1. Si2GeC (Cm, #8): PET-MAD-S 1.6 (machine-learned potential) energy of mixing from SiGe and SiC in the P63mc structure 443.4 meV/atom